Simulation summary

| Formula | Symmetry | System | Method | Remark | Result |
|---|---|---|---|---|---|
| IGZO | P2/m | lithium–lithium complex (Li_Zn–Li_Zn), with its cations ordered, net spin 1 μB at charge -1 and 0 μB at charge -2 | DD-r²SCAN + one-dimensional multiphonon theory with HSE06 coupling | the pair isn't bound at some charges; from an extrapolated curve; other routes probably dominate; such values missed their lab check badly, and real capture can be far faster | direct multiphonon-emission cross section for valence-band hole capture at 300 K, q = -2 8.7e-16 cm² |
| monoclinic ZrO2 | P21/c | W on Zr's site, charge +1, spin 1/2, about C1 symmetry, nucleus: Zr with 7 O at 2.05 to 2.27 Å, 3.44 Å from the atom with the most spin | DD-PBE0 on HSE06 geometries | hardly checked against measurements for such a metal; the isotropic part lacks core polarization | ⁹¹Zr anisotropic hyperfine coupling constant b (A∥ = a + 2b) -1.19 MHz |
| amorphous In-Ga-O with In:Ga = 1:2 | - | Ga atom (bonded to 4 O; 3.67 Å from the defect) at an O vacancy (charge +2; the missing O was bonded to 2 In and 1 Ga; nearest metals In at 2.2 Å, In at 2.3 Å, Ga at 2.8 Å, Ga at 3.3 Å and Ga at 3.5 Å) | r2SCAN meta-GGA | such values missed their lab check; a learned potential made the glass; includes a lasting rearrangement of the glass | C_Q (e²qQ/h) of ⁷¹Ga 29.2 MHz; asymmetry parameter of the nuclear quadrupole interaction 0.33 |
| tungsten | Im-3m | ordered Mn-for-W substitution (1 per 16 W sites), neutral W15Mn cell of symmetry Pm-3m, in tension along [100], other stresses relaxed | r2SCAN meta-GGA | - | tensile stress (true) at 1% extension 3.90 GPa; tensile stress (true) at 2.5% extension 9.27 GPa; tensile stress (true) at 5% extension 16.8 GPa; tensile stress (true) at 7.5% extension 22.5 GPa; tensile stress (true) at 10% extension 26.2 GPa; tensile stress (true) at 12.5% extension 28.4 GPa |